Compound, Symmetry, Case, Method, Remark, Result
"bare, unpassivated (110) In0.5Ga0.5As", -, "Cl atom (bonded to Cl) of intact adsorbed Cl2, θ = 0.69 nm⁻²", r2SCAN ΔSCF on r2SCAN+rVV10 geometries, "its lab check passed, but had no case like this; the alloy is an ordered stand-in; at best metastable, as a reacted form is lower; less sure, as electrons probably drifted into a level that the hole pulls down", "Cl 2p3/2 core ionization energy (relative to the vacuum level of the surface with no adsorbate, calibrated using one experimental peak) 201.31 eV"
amorphous indium zinc oxide with an atomic In:Zn ratio of 2:1, -, "O atom (neighbours Zn at 2.04 Å (which has 4 O), In at 2.14 Å (6 O), In at 2.17 Å (6 O), In at 2.21 Å (6 O)), defect-free, melt-quenched sample 8, broadened by 1 eV, energy scale aligned to the experimental peak of ZnO", r2SCAN with half a core hole, such values missed their lab check; a learned potential made the glass, "O K-edge absorption onset at a cross section of 0.25 Mb 531.67 eV; spectral centroid E_c of the oxygen K-edge absorption in the range 528 to 548 eV 538.66 eV; X-ray absorption peak energy E_p (O K edge, 1st of 4 peaks) 533.6 eV; O K-edge photoabsorption peak location (no. 2 of 4) 535.7 eV; O K-edge XANES peak position (peak 3 of 4) 537.7 eV; energy of the 4th of 4 peaks in the oxygen K-edge X-ray absorption spectrum 540.0 eV"
"GaN(0001), with OH on three in four of the top Ga atoms and H2O on the rest", -, "F atom (in C5HF6O2, which has no bond to the surface; bonded to C; one of 6 alike) of reacted hexafluoroacetylacetone (enol) (split into C5HF6O2 (with no bond to the surface) and H (on O)), coverage 0.95 per nm²", r2SCAN ΔSCF on r2SCAN+rVV10 geometries, "not checked against measurements; the slab has an unscreened polarization field; the surface is metastable, as it has a lower form; other products may be lower", "F 1s binding energy shift with respect to F bonded to C in Hhfac vapor, average of 6 like atoms -1.58 eV; initial-state part of the F 1s shift (relative to F bonded to C in gaseous Hhfac, a mean over 6 such atoms) -0.69 eV; final-state (screening) part of the F 1s shift (relative to F bonded to C in gaseous Hhfac, a mean over 6 such atoms) -0.89 eV"
Ru(0001)-(2×2) with 0.25 ML of O in hcp sites, -, "C atom (bonded to H and 2 C; one of 4 alike) of intact adsorbed NiCp2, θ = 0.99 nm⁻²", RPBE ΔSCF on r2SCAN+rVV10 geometries, "its lab check passed, but had no case like this; partly dissociated, with a bond stretched by over 18%", "C 1s BE (vs. E_F, one-point calibration to experiment) 283.33 eV"
decomposition of Al(CH3)2Cl* to Al(CH3)2* + Cl* on the Al/Ni termination of NiAl(110) in the presence of preadsorbed aluminum (12.8 atoms/nm²), -, periodic surface cell of 0.94 square nanometres, harmonic transition-state theory on RPBE//rev-vdW-DF2, an adsorbed state may be short-lived; the surface itself rearranges; further bonds break past the saddle, "lg(k_rev/s⁻¹) at 300 °C, site-normalised, unit coverages 9.7"
4H-CSi, "P63mc, hexagonal", "Mn_Si center, 4H structure, k site of the Si sublattice, defect charge -1, 4 unpaired spins, 1E20 defects/cm3, scattering by free electrons and holes omitted, mean over crystal directions", PBEsol (partly with r2SCAN force constants) + T-matrix and Boltzmann transport, "the same calculation in r2SCAN missed its lab check on dopants that give free carriers; the defect's scattering is probably a little low; leaves out scattering by the defect's spin or reorientation; rough, as its electronic state depends on the k-points; rough, as an atom is too loosely held to be harmonic; sensitive to a small gap between the defect's levels", lattice contribution to the thermal conductivity at 200 K 97.9 W/m-K; lattice contribution to the thermal conductivity at 400 K 74.3 W/m-K; lattice contribution to the thermal conductivity at 600 K 59.9 W/m-K
"initially bare anatase TiO2(001), after replacing 7.0 O per nm² by 2 F each", -, "removal of one surface atom as TiF4(g), 1.28 nm² cell", HSE06//r2SCAN+rVV10, not checked against measurements; an upper bound; the starting surface has a lower form, "energy of removal at the most favourable site found, using surface ligands where any are needed 2.76 eV"
α-cristobalite SiO2(101) slab with 4.9 single Si–OH groups per square nanometer of surface, -, "reaction O-Si(OMe)3* + H2O → O-Si(OH)(OMe)2* + MeOH (co-reactant's ligand exchange; following O-H* + Si(OMe)4 → O-Si(OMe)3* + MeOH; the grafted Si is bonded to one O of the surface), computational cell spanning 1.63 nm^2", r2SCAN+rVV10, -, position of the slab's highest filled level on the vacuum scale prior to the reaction step -7.34 eV; energy of the slab's lowest unoccupied state relative to the vacuum level before reaction -1.09 eV; post-reaction HOMO level of the slab relative to E_vac (any gaseous by-product removed) -7.51 eV; energy of the slab's lowest unoccupied state relative to the vacuum level after reaction and removal of any gas-phase product -1.24 eV
a shorted capacitor of polar (Pca21) Hf0.5Zr0.5O2 (001) between W(110) electrodes, -, "8 cation planes thick, ordered alloy, bcc W strained to fit the film, abrupt single-domain model, polarization counted from cubic fluorite, with Ta in place of the metal of the electrode's first plane at its top interface, at the top electrode", r2SCAN+rVV10, this method missed its lab check; includes any change in the interface's bonding, electron barrier with polarization pointing away from the electrode minus that with it pointing toward the electrode -0.04 eV; effective screening length λ -0.003 Å
SiO2-on-silicon system with (111) substrate orientation, -, O atom (bonded to 2 Si at 1.59 to 1.78 Å with an angle of 120°; 2.3 Å from the defect's centre; 5.8 Å into the amorphous SiO2 from the other interface) at interstitial H (charge -1; 6.0 Å into the amorphous SiO2 from the interface) in a stack, HSE06, one small model of the interface, ground-state intrinsic atomic orbital (IAO) charge on the oxygen atom -0.94 e
clean p(2×2)-reconstructed Si0.5Ge0.5(100) surface with asymmetric dimers, -, "C atom (bonded to 2 H and 2 C; one of 2 alike) of intact adsorbed Ru(EtCp)2, θ = 0.82 nm⁻²", r2SCAN ΔSCF on r2SCAN+rVV10 geometries, "its lab check passed, but had no case like this; one random arrangement of the alloy; partly dissociated, with a bond stretched by over 18%", "C 1s core ionization energy (relative to the vacuum level of the surface with no adsorbate, calibrated using one experimental peak) 290.06 eV"
BCl3 adsorbed on the bare (110) facet of Nb, -, "non-dissociative adsorption, θ = 0.81 nm⁻²", vdW-DF2, "at best metastable, as a reacted form is lower in r2SCAN+rVV10", shortest Cl_ads–Nb_surf bond distance 2.66 Å
cubic AlRh, "Pm-3m, cubic", "He bound to the Al vacancy, He coordinated by 8 Rh and 6 Al", r2SCAN, not checked against measurements, vacancy trapping energy of interstitial helium neglecting zero-point energy (positive when trapping is favorable) 3.85 eV; vacancy trapping energy of interstitial helium with zero-point correction (positive when trapping is favorable) 3.89 eV
amorphous indium gallium oxide with an atomic In:Ga ratio of 1:1, -, "In atom (neighbours O at 2.03, 2.04, 2.06 and 2.11 Å; nearest metal In at 3.24 Å; 2.44 Å from the defect) at an O vacancy (charge +2; the missing O was bonded to 1 In and 2 Ga; nearest metals In at 2.4 Å, Ga at 2.9 Å, In at 3.3 Å, Ga at 3.4 Å and Ga at 3.5 Å)", r2SCAN, "such values missed their lab check, which had only other elements; a learned potential made the glass; includes a lasting rearrangement of the glass", ¹¹⁵In NMR quadrupolar coupling parameter C_Q -293 MHz; electric field gradient asymmetry parameter 0.32
"Ge(100)-(2×1), with one Br on each dimer atom", -, "etch step (*Ge)2GeBr2 + H2O(g) → (*Ge)GeBr2(OH) + *GeH (H2O breaking the Ge-Ge back bond; once the site has reacted with 1 Br2), 1.28 nm² cell", r2SCAN+rVV10, includes the strain of a crowded layer; one ligand starts as a bridge to another atom; other bonds change too, newly formed Ge–O bond distance in the product state 1.79 Å; newly formed Ge–H bond distance in the product state 1.53 Å
interface model of orthorhombic Hf0.5Zr0.5O2(100) on a-Al2O3, -, Al atom (bonded to 6 O at 1.86 to 2.06 Å; bonded to the added O; 2.4 Å into the amorphous Al2O3 from the interface) at interstitial O (charge -2; 3.4 Å into the amorphous Al2O3 from the interface) in a stack, PBEsol ΔSCF on HSE06 geometries, atoms' shifts narrowly missed their lab check; one small model of the interface; the alloy is an ordered stand-in; includes a wider rearrangement of the stack; a lower structure may be missing; the frozen core made Al's shifts 12% off in test molecules, "Al 2p binding energy shift with respect to the same atom without the defect -0.73 eV; Al 2p chemical shift due to initial-state effects, relative to the same atom in the defect-free system -0.64 eV; contribution of final-state screening to the aluminum 2p XPS shift compared with the same atom without the defect -0.09 eV"
the reaction Ir(C2H4)2(acac)* + H* → Ir(C2H4)2* + Hacac* on Ir(211) precovered with 5.5 H per nm², -, "1.82 nm² cell, Hacac: acetylacetone (enol), acac: acetylacetonate", harmonic transition-state theory on r2SCAN+rVV10//rev-vdW-DF2, "the same calculation in rev-vdW-DF2 missed its lab check on clean surfaces' barriers; the barrier may be too low, as DFT didn't follow the whole path; DFT didn't follow the whole path; may be too fast, as any rise to the separated fragments isn't counted", base-10 logarithm of the per-site forward rate constant in s⁻¹ at 200 °C and unit coverages 4.2; base-10 logarithm of the per-site forward rate constant in s⁻¹ at 300 °C and unit coverages 5.8; base-10 logarithm of the per-site forward rate constant in s⁻¹ at 400 °C and unit coverages 7.0
SiH2Cl2 on the Si-terminated (110) surface of Mo3Si precovered with 14.8 F/nm², -, periodic surface cell of 1.35 square nanometres, rev-vdW-DF2, this method missed its lab check on clean surfaces; the surface itself rearranges; the layer rearranges into a lower form than its reference; it may split as it lands; may include a further rebuilding of the surface, E_ads (negative if bound) -0.32 eV
"bare, unpassivated (110) GaAs", -, "C atom (bonded to O and 2 C, and to As of the surface) of intact adsorbed hexafluoroacetylacetone (enol), θ = 0.74 nm⁻²", PBEsol ΔSCF on r2SCAN+rVV10 geometries, "its lab check passed, but had no case like this", "C 1s core ionization energy (relative to the vacuum level of the surface with no adsorbate, calibrated using one experimental peak) 291.51 eV"
the aqueous cleavage of the Si-N bond of Si(NHSiH3)(NH2)2-NH2 (a cluster model of silicon nitride) by H3PO4 with H3O⁺, -, "3 further explicit waters, etchant at 1 mol/L, its parts already together, associative path", B3LYP-D4/C-PCM, this method missed its lab check; ωB97M-V's Si-N barriers are far below those from measured etch rates, Gibbs energy change at 25 °C on going from the structure at the foot of the ωB97M-V barrier to the one at its top 39.9 kJ/mol
"amorphous mixed oxide of indium, gallium and zinc in the atomic proportions 2:1:3", -, "O atom (bonded to 2 In and 2 Zn at 1.99 to 2.18 Å) (the higher in coupling of 2 such), quenched sample no. 4, free of defects", r2SCAN with semicore states, such values missed their lab check; a learned potential made the glass, ¹⁷O QCC (C_Q) 3.08 MHz
rutile GeO2, "P42/mnm, tetragonal", "Os_Ge center, charge 0, spin 1, about D2h symmetry, nucleus: O with 2 Ge at 1.86 to 1.89 Å and 1 Os at 1.97 Å, 1.97 Å from the atom with the most spin, mean of 4 alike", HSE06, -, p-orbital spin population in the atom's PAW sphere 0.055 electrons
H2* → 2 H* on EtCp-precovered Rh(211) (2.2 EtCp/nm²), -, periodic surface cell of 1.78 square nanometres, optB88-vdW//rev-vdW-DF2, "the same calculation in rev-vdW-DF2 missed its lab check on clean surfaces' barriers; it may split as it lands; the layer rearranges into a higher form than its reference, and a lower one may exist; the search may have missed a lower arrangement of the layer", "E_TS − E_IS, with the adsorbed reactant as initial state 0.11 eV"
TiC, Fm-3m, F trapped at a vacancy of C, r2SCAN+rVV10 on rescaled r2SCAN geometries, not checked against measurements, log10 of the vacancy-to-host-atom ratio at which half of the fluorine is trapped at 100 °C -51.6; log10 of the vacancy-to-host-atom ratio at which half of the fluorine is trapped at 400 °C -28.4; log10 of the vacancy-to-host-atom ratio at which half of the fluorine is trapped at 800 °C -17.6